{"formula": "hydrogen bromide phase III", "sg": "#36", "case": "-2.4% biaxial strain in the (001) plane", "xc": "r²SCAN+D3(BJ)", "direction-averaged hole mass mh (harmonic mean) [mₑ]": 1.138, "strain energy per atom [meV/atom]": 1.229, "half-trace of the in-plane stress tensor (compression negative) [GPa]": -0.324}
{"formula": "H2AlCl5", "sg": "P1", "xc": "rev-vdW-DF2", "theoretical direct gap Eg,dir [eV]": 5.092}
{"formula": "ScGeBiTe4", "case": "sheet, +3% biaxial strain in its plane", "xc": "r²SCAN", "direction-averaged hole mass mh (harmonic mean) [mₑ]": 0.654, "strain energy per atom [meV/atom]": 12.90, "mean normal membrane stress (tension positive) [N/m]": 3.005}
{"formula": "tetragonal MgPtAu6", "sg": "#139", "xc": "MACE-MPA-0 (machine-learned potential)", "remark": "without LO-TO splitting", "highest optical phonon frequency at Γ [1/cm]": 228}
{"formula": "Pt2Ag3", "sg": "I4/mmm", "xc": "MACE-MPA-0 (machine-learned potential)", "c44 [GPa]": 52.01, "ν_VRH": 0.349, "vL (polycrystal) [km/s]": 3.591, "shear sound speed (polycrystalline) [km/s]": 1.728, "ΘD (elastic) [K]": 225.8}
{"formula": "trigonal Sn2ZrSe5Te", "sg": "#156", "xc": "HSE06", "remark": "doubtful: it includes the strain energy of another functional's geometry", "ΔHf [eV/atom]": -0.71}
{"formula": "cubic TaRuCoGa", "sg": "#216", "case": "-2% biaxial strain in the (111) plane", "xc": "LDA (VWN)", "DOS near EF (about ±0.2 eV) [states/eV per atom]": 0.751, "mean Fermi velocity ⟨vF⟩ [10⁵ m/s]": 2.431, "spin polarisation in the vicinity of the Fermi level [%]": 19.26, "largest atomic spin magnetic moment [μB]": 0.501}
{"formula": "rhombohedral LiNbCl6 (lithium hexachloroniobate)", "sg": "#148", "xc": "r²SCAN", "conduction-band effective mass [mₑ]": 1.67}
{"formula": "rhombohedral TaCu", "sg": "#166", "xc": "PBEsol", "ΔHf [eV/atom]": 0.27}
{"formula": "orthorhombic W2ZrPd4Ge2Si2", "sg": "#71", "xc": "r²SCAN", "DOS near EF (about ±0.4 eV) [states/eV per atom]": 0.543}
{"formula": "Ca2Pd3Ga", "sg": "R-3m", "xc": "r²SCAN+rVV10", "V/N [Å³ per atom]": 18.5}
{"formula": "rhombohedral LuScO3 (lutetium scandate)", "sg": "#160", "case": "on the lattice of GaScO3", "xc": "r²SCAN", "conduction-band effective mass [mₑ]": 0.77}